With r²SCAN+rVV10, we obtain for the reaction B-C + NH3 → B-NH2 + H-C of one molecule with one B-C bond in a-SiBCN containing 8 at.% H (Si<sub>28</sub>B<sub>24</sub>N<sub>54</sub>C<sub>8</sub>H<sub>10</sub> cell) (at one 1.57 Å bond picked as typical, with the attacked B bonded to 2 N and 1 C, and the leaving C to 2 B and 2 Si at angles of 108°, 113° and 114° to the bond, with the molecule beside it, before it reacts) (remark: the glass is a bond-switching model) a distance between the attacked B and the leaving C of 1.67 Å, a distance between the attacked B and the N of the molecule of 1.58 Å, a N–H distance (N from the molecule, H the transferred atom) of 1.06 Å and a C(leaving)–H(transferred) distance of 2.92 Å.